DFT results

PBE gives B incorporated on the Si sublattice (site 1 of 3) in CSi5 (C2/m) (2.5% B-doped) a density of states within about 0.4 eV of the Fermi level of 0.098 states/eV per atom.

PBE+SOC predicts that Cd incorporated on the In sublattice in ε-Au3In (25% Cd-doped) has a density of states within about 0.4 eV of the Fermi level of 0.319 states/eV per atom.

PBE gives a neutral Al vacancy (site 2 of 4) in WPt6Al6 (Cm) (26-atom cell) a density of states within about 0.4 eV of the Fermi level of 0.430 states/eV per atom.

LAK predicts that Bi substituting for Ta (3-fold site) in Ta2NbN3 (P-6) (25% Bi) has a density of states within about 0.4 eV of the Fermi level of 0.219 states/eV per atom.

PBEsol gives a neutral N vacancy in tantalum tungsten nitride (TaW2N3) (R32) (24 atoms per supercell) a density of states within about 0.4 eV of the Fermi level of 0.360 states/eV per atom.

rSCAN predicts that Bi incorporated on the Mo sublattice in niobium molybdenum selenide (NbMoSe4) (P-6m2) (sublattice concentration 1/4) has a density of states within about 0.4 eV of the Fermi level of 0.587 states/eV per atom.

LDA gives a neutral Se vacancy (site 2 of 2) in VSeS (P-6m2) (36 atoms per supercell) a density of states within about 0.4 eV of the Fermi level of 0.621 states/eV per atom, a spin polarisation near the Fermi level of -8.31 %, a net spin moment of the cell of 6.188 μB and a largest spin moment on one atom of 0.792 μB.

optB88-vdW gives Ti2GeNi3 (C2) a density of states within about 0.4 eV of the Fermi level of 0.770 states/eV per atom.